Simulation summary

a mean-field microkinetic model on optB88-vdW//rev-vdW-DF2 (worse than guessing on published processes) predicts that thermal ALD of CuAl2 on Al/Cu-terminated θ-CuAl2(101) from [Cu(iPr-amd)]2, then Al(CH3)3 (doses: 10 Pa for 2 s then 100 Pa for 10 s, with 5 s purges, iPr-amd: N,N'-diisopropylacetamidinate) (remark: this model missed its lab check; growth from the precursor alone may be false; the precursor already loosens a ligand as it lands; the model has no sink for the precursor's carbon, so any that stays limits growth; saturation is unsure, as dense layers rebuild the surface; growth, off the film's composition, with solid C favoured; the co-reactant alone keeps depositing its own metal) has a net Al gain per ALD cycle at a substrate temperature of 300 °C of 0.82 atoms/nm² and a net Cu gain per ALD cycle at a substrate temperature of 300 °C of 2.0 atoms/nm².